Computed values

formula & symmetry & system & method & result & experimental value \\
\hline
CsMn2P2 & I4/mmm & -2.25% biaxial strain in the (110) plane, other dimensions held & PBE & net magnetic moment 0.73 μB/atom & - \\
Zr2CoCu & Pm & +0.75% uniaxial strain along [001] & PBE & density of states within about 0.2 eV of the Fermi level 0.889 states/eV per atom; mean Fermi velocity 2.301 10⁵ m/s & - \\
AlCdInO4 & R3m & - & PBEsol & volume 12.2 Å³/atom & - \\
Na$_{7}$Pt$_{4}$Sb & No. 146 & - & LDA & theoretical band gap 0.00 eV & - \\
AlGa$_{3}$Sb$_{2}$As$_{2}$ & No. 156 & - & PBEsol & density 5.065 g/cm³; mean distance to the nearest neighbour 2.515 Å; lattice constant a 4.163 Å; lattice constant c 13.75 Å; mean distance from the Sb site to its 4 nearest neighbours 2.612 Å & - \\
Nb$_{2}$LiNaO$_{6}$ & No. 146 & - & WC & theoretical band gap 2.89 eV & - \\
Ti$_{3}$SrBa$_{2}$O$_{9}$ & No. 38 & - & PBEsol & lattice constant a 3.935 Å; lattice constant b 5.607 Å; lattice constant c 16.84 Å; density 5.809 g/cm³; mean distance to the nearest neighbour 2.070 Å & - \\
wurtzite boron phosphide & - & - & rev-vdW-DF2 & transverse speed of sound in a polycrystal 7.436 km/s; elastic Debye temperature 1067 K & BP (F-43m): Debye temperature = 985 K \\